Simulation summary

- 3C-silicon carbide (F-43m), Cu_Si, spin magnetic moments of 2 and 1 μB in charge states -1 and -2, respectively: DD-r2SCAN (remark: the spin is unsure; such barriers missed their lab check, and real ones can be far lower) Marcus capture barrier (electron capture at charge -1) 0.04 eV
- amorphous ternary oxide containing gallium and zinc in a mole ratio of 2 to 1, Zn atom (bonded to 3 O; 3.15 Å from the defect) at an O vacancy (charge 0; the missing O was bonded to 2 Ga and 1 Zn; nearest metals Ga at 1.5 Å, Ga at 1.7 Å, Zn at 2.6 Å, Zn at 3.2 Å and Ga at 3.6 Å): r2SCAN (remark: such values missed their lab check; a learned potential made the glass) quadrupole coupling C_Q of ⁶⁷Zn 51.9 MHz, field-gradient asymmetry η 0.49
- bare Al(111) surface, ordered monolayer of the amine C4H11N (R-NH2 → RNH2*, R = butyl), Γ = 4.15 molecules nm⁻², 2/cell: BEEF-vdW on rev-vdW-DF2 geometries (remark: not checked against measurements; a thicker slab binds a little more weakly) reaction energy per molecule (from the uncoated surface and the gas, negative if favourable) -0.67 eV
- F diffusion into the Si-terminated hexagonal MoSi2(10-11) surface, F coverage 5.6 nm⁻² (4 per cell), least strongly bound atom, lowest-energy adsorption site → lowest-energy subsurface site (depth ≤ 2.15 Å), others stay on the surface: RPBE on rescaled rev-vdW-DF2 geometries (remark: not checked against measurements; the saddle leads to a state with another adatom moved) overall barrier (without zero-point energy) 5.20 eV
- interstitial hydrogen in amorphous tin zinc oxide (Sn:Zn = 1:2): HISS (remark: a learned potential made the glass; not checked against measurements; leaves out levels buried in the valence band; some of its traps are shallow in r2SCAN, and may ionise in a larger cell) standard deviation over sites of the filled Kohn-Sham defect level (charge -1, as a hydroxyl beside two trapped electrons) 0.45 eV
- V_O defect in the interface region of a-HfO2 on a-Al2O3, depth in a-Al2O3 = 1.9 Å, relative to interface 1: HISS (remark: one site in one model; a metastable level in HSE06; a lower structure may be missing; the same calculation in HSE06 missed its lab check) transition level above valence band of amorphous HfO2 (+2/+1) 4.95 eV
- CH2CHCH2-precovered Ru(0001) (2.9 CH2CHCH2 per nm²) with adsorbed H2O, 1.02 nm² of surface per periodic cell: r2SCAN+rVV10//rev-vdW-DF2 (remark: the same calculation in rev-vdW-DF2 missed its lab check on clean surfaces; it binds differently on the clean surface) change in adsorption energy from the clean surface (positive if weaker) 0.17 eV
- clean Mo(110) surface, band of the symmetric N-C stretch of CH3 bonded to N (one mode per cell) at the reacting site before the step NMe2* + H* → HNMe2 (earlier: HNMe2 dissociates at a bond to H), cell covering 1.1 square nanometres: rev-vdW-DF2 mean length of the stretching bonds 1.473 Å
- aqueous Si–N cleavage of the Si(NHSiH3)(NH2)2-NHSiH3 cluster model of SiN_x with water as the reactant and NH3 as the promoter, extra explicit waters: 3, etchant: 1 M, mechanism: associative: B3LYP-D4/C-PCM (remark: this method missed its lab check; ωB97M-V's Si-N barriers are far below those from measured etch rates) Gibbs energy rise at 25 °C (between the two points that set ωB97M-V's barrier) 76.7 kJ/mol
- reaction Si3H8* → SiH3SiHSiH3* + H* on Co/Si-terminated CoSi(100) precovered with 1.9 (EtCp) per nm², 1.56 nm² of surface per periodic cell: optB88-vdW//rev-vdW-DF2 (remark: the same calculation in rev-vdW-DF2 missed its lab check on clean surfaces' barriers; the barrier may be too high, as the path starts above the reactants' lowest state) reverse activation barrier from the separately adsorbed products 0.89 eV, energy of the transition state relative to the gas-phase reactant -2.08 eV
- 2H-MoSe2 (P63/mmc) with Mn on 4.17% of the Mo sites (6.7×10²⁰ cm⁻³), bulk layered crystal, periodic array of neutral dopants, at the undoped r2SCAN+rVV10 lattice, site symmetry mm2, no spin-orbit coupling: r2SCAN on r2SCAN+rVV10 geometries (remark: not checked against measurements; another form is close in energy, and other methods may prefer it; the valence band edge is ill-defined) computed mean energy of the majority-spin Mn d level in the gap (above the valence band edge) 0.93 eV, computed bottom of the majority-spin Mn d level in the gap (above the valence band edge) 0.77 eV, computed top of the majority-spin Mn d level in the gap (above the valence band edge) 1.06 eV, filling of the majority-spin Mn d level in the gap 0.0 %, share on Mn of the majority-spin Mn d level in the gap 38 %
- SiO2(101) (α-cristobalite, 4.9 single silanols/nm²), reaction O-TaCl4* + H2 → O-TaHCl3* + HCl (co-reactant's ligand exchange; following O-H* + TaCl5 → O-TaCl4* + HCl; the grafted Ta is bonded to one O and one OH of the surface), calculated in a cell of 1.63 square nanometers: r2SCAN+rVV10 highest occupied level of the slab (before the step, relative to vacuum) -7.97 eV, lowest unoccupied level of the slab (before the step, relative to vacuum) -4.62 eV, change in the cell's outward dipole (at the transition state, from the surface before the step) 0.39 e Å
- AlH(CH3)2 adsorbed on Al-terminated θ-CuAl2(001) precovered with 3.8 (Cp) per nm², 1.83 nm² of surface per periodic cell: r2SCAN+rVV10//rev-vdW-DF2 (remark: the same calculation in rev-vdW-DF2 missed its lab check on clean surfaces; the surface itself rearranges; an adsorbed state may be short-lived; the search may have missed a lower arrangement of the layer; the clean surface's cell may differ in width; it binds differently on the clean surface) change in adsorption energy from the clean surface (positive if weaker) 0.79 eV
- gaseous V(NCO)4, name: tetrakis(isocyanato)vanadium: G0W0@ωB97X-D3(BJ)//ωB97X-D3(BJ) (remark: not checked against measurements) binding energy of occupied level 1 (counted from the highest, with levels of like energy grouped) 9.4 eV, binding energy of occupied level 2 (counted from the highest, with levels of like energy grouped) 11.2 eV, binding energy of occupied level 3 (counted from the highest, with levels of like energy grouped) 12.1 eV, binding energy of occupied level 4 (counted from the highest, with levels of like energy grouped) 12.3 eV, binding energy of occupied level 5 (counted from the highest, with levels of like energy grouped) 12.6 eV, binding energy of occupied level 6 (counted from the highest, with levels of like energy grouped) 13.0 eV
- gas-phase reaction B(CH3)(NH2)2 + NH3 → B(NH2)3 + CH4: PW6B95-D3(BJ)//ωB97X-D3(BJ) reaction enthalpy at 298 K -75.1 kJ/mol
- orthorhombic ordered Mg0.5Zn0.5O (Pmc21), Au_Zn, ordered phase of the alloy: HSE06 distance from the Au atom to its nearest neighbour, O (charge +2) 2.01 Å, displacement of the Au atom from the lattice site (charge +2) 0.38 Å, distance from the Au atom to its nearest neighbour, O (charge +1) 2.03 Å, displacement of the Au atom from the lattice site (charge +1) 0.44 Å, distance from the Au atom to its nearest neighbour, O (charge 0) 2.05 Å, displacement of the Au atom from the lattice site (charge 0) 0.50 Å